Q: What does HSE06 give for ScTiIr(10-10) (space group P-62m) (15.0 Å thick layer)?
A: The electron work function is 3.26 eV.

Q: What does r²SCAN give for the (100) surface of TiCo5 (space group Cmmm) (5.2 Å film) (remark: doubtful)?
A: The average nearest-neighbor distance is 2.456 Å, the separation of the film's two opposite outermost atomic planes is 3.693 Å and the minimum interatomic distance is 2.398 Å.